At the r²SCAN + spin-orbit coupling level, half-Heusler ErNiSb (remark: The undoped crystal's own electrons and holes change the coefficient by 10 μV/K or more up to 10¹⁹ per cm³ at 600 K and up to 10²⁰ at 900 K, and the second set's often at heavier doping and lower temperature too. Those values hang on the gap, and on giving electrons and holes the same relaxation time. In the DFT code and without spin-orbit coupling, HSE06 gives these bands a gap of 0.42 eV) shows an intrinsic carrier concentration ni at T = 300 K of 3.3e+16 cm⁻³, an intrinsic carrier concentration ni at T = 600 K of 3.4e+18 cm⁻³ and an intrinsic carrier concentration ni at T = 900 K of 2.1e+19 cm⁻³. At the HSE06 + spin-orbit coupling level, AgAuTe [C2/m] shows an intrinsic carrier concentration ni at T = 300 K of 3.7e+20 cm⁻³, an intrinsic carrier concentration ni at T = 600 K of 3.9e+20 cm⁻³ and an intrinsic carrier concentration ni at T = 900 K of 4.2e+20 cm⁻³.